formula & case & method & remark & result \\
\hline
O_i near the a-HfO$_2$/a-InGa$_3$Zn$_2$O$_8$ interface & site in a-HfO$_2$ at 0.7 Å from interface no. 1, bound to 2 O in the +2 state and to 2 Hf plus 2 Zn in the -2 state & HISS & one site in one model; includes a wider rearrangement of the stack; not converged with the cell's size; the same calculation in HSE06 missed its lab check & transition level above valence band of amorphous InGa3Zn2O8 (+1/0) 1.72 eV; transition level above valence band of amorphous InGa3Zn2O8 (0/-2) 2.48 eV \\
La substituting for Al near the a-Al$_2$O$_3$/a-InGa$_3$Zn$_2$O$_8$ interface & at a depth of 0.4 Å in amorphous InGa$_3$Zn$_2$O$_8$ from interface 1, 5-fold coordinated by O & TASK & one site in one model; the glass itself may hold the carrier; includes a wider rearrangement of the stack; involves a charge at which the stack's own anions bond to each other; not converged with the cell's size & transition level above valence band of amorphous InGa3Zn2O8 (+2/0) 0.51 eV \\